Computed values

When a neutral Rh vacancy in InRh2S4 (Fd-3m) (Rh-rich) is calculated with r2SCAN meta-GGA, the formation energy is 1.1 eV. We ran r2SCAN meta-GGA on LaNi2In2 (C2/m) and found that its volume is 21 Å³/atom.